First-principles data

Within r²SCAN, a neutral Pd vacancy in FePt4Pd4 in I4/mmm (27-atom cell, from the pure elements) (remark: doubtful: it includes the strain energy of another functional's geometry) is found to have an E_f of 1.27 eV.

Within OFR2, neutral v_Al in tetragonal AlCu5P in P4/mmm (28-atom supercell, referenced to the pure elements) (remark: doubtful: it includes the strain energy of another functional's geometry) is found to have an E_f of 2.02 eV.

Neutral v_Al (next to 12 Al, 1 Ca and 1 Rh) in triclinic Al11RhCa in P-1 (26-atom supercell, referenced to the pure elements) was studied in r²SCAN, where its E_f equals 0.86 eV.

Within LDA, neutral v_In (site 2 of 2) in orthorhombic ordered In0.6Ga0.4N in Imm2 (30-atom supercell, referenced to the pure elements) (remark: doubtful: it includes the strain energy of another functional's geometry) is found to have an E_f of 6.49 eV.

Neutral S_Se (site 1 of 3) in triclinic ordered GaSe0.375S0.625 in P1 (32-atom supercell, referenced to the pure elements) was studied in PBEsol+D3 (remark: doubtful: it includes the strain energy of another functional's geometry), where its E_f equals -0.46 eV.

Neutral v_W (next to 2 Ge and 8 Si) in monoclinic ordered WGe0.5Si1.5 in P2_1/m (24-atom supercell, referenced to the pure elements) was studied in TM (remark: doubtful: it includes the strain energy of another functional's geometry), where its E_f equals 3.24 eV.

Within PET-MAD-S 1.6 (machine-learned potential), neutral v_Pt in monoclinic In3Pt2Y2 in C2/m (28-atom supercell, referenced to the pure elements) is found to have an E_f of 2.33 eV.

A neutral Sn-on-Se antisite (site 4 of 4) in Sn3PtS4Se4 in P3m1 (48-atom cell, from the pure elements) was studied in rVV10, where its E_f equals 0.44 eV.